{"formula": "PtGa2 on AlSb(110)", "xc": "r2SCAN", "interfacial energy [J/m²]": 0.540}
{"formula": "monoclinic NbAs₂(20-1)/rhombohedral Ga₇Te₁₀(01-12)", "xc": "r2SCAN+rVV10 with HSE06 band edges", "remark": "this method failed a lab check: a barrier's change between two metals on one substrate", "Ec − EF at the interface [eV]": 0.858, "EF − Ev at the interface [eV]": 0.629}